{"formula": "Mn substituting for Al at the Σ9 (221)[1-10] symmetric tilt grain boundary in CsCl-type NiAl", "case": "one solute atom per 0.74 nm²", "xc": "r2SCAN", "remark": "not checked against measurements", "impurity segregation energy at the most favourable site with respect to a substitutional lattice site in bulk NiAl (negative = exothermic) [eV]": -0.16}
{"formula": "Ru occupying Al sites at the coincidence-lattice interface of NiAl(110) against Si-terminated SiC(111) of the 3C polytype", "case": "one solute atom per 1.16 nm², with SiC strained 1.4% and -0.6% to fit a 10:14 surface-cell match at 10.9° rotation", "xc": "PBEsol", "remark": "not checked against measurements; an idealized interface, with no sites tried inside the SiC", "impurity segregation energy at the most favourable site with respect to a substitutional lattice site in bulk NiAl (negative = exothermic) [eV]": -0.78}